Simulation summary

[RPBE] an O vacancy near the interface of amorphous La2O3 on amorphous SiO2, 1.2 Å into the amorphous SiO2 from interface 1, total charge 0, reaction: Si-Si + H2O → Si-OH + H-Si (remark: one path at one site in one model; a route with other bond changes is lower; not checked against measurements): relative energy of the transition state (zero: separated neutral site and H₂O gas molecule) = 1.95 eV